Calculated properties

r²SCAN ΔSCF on r²SCAN+rVV10 geometries run on clean MgO(100), surface Mg atom (bonded to 5 O, and to N of the adsorbate; 0.1 Å above the adsorbate-free surface's top heavy atom; one of 2 alike) beside intact adsorbed SiH2(NEt2)2, surface coverage 0.57 nm⁻² (remark: its lab check passed, but had no case like this; its calibration, in a metal, may not carry over) finished: Mg 2p3/2 core-level binding energy (CLBE, from the surface's pre-adsorption vacuum level, aligned to one measured peak) = 53.72 eV